1. Mg2CdSe2Te [Cmc21]: PET-MAD-S 1.6 (machine-learned potential) volume per atom 29.3 Å^3/atom